First-principles data

- Hf3TiS7Se in Cm, neutral Se_S (site 3 of 7), calculated in a cell of 36 atoms: HSE06+D3(BJ) calculated maximum gap around the Fermi energy 1.197 eV, calculated ε(lowest unoccupied) − ε(highest occupied) 1.197 eV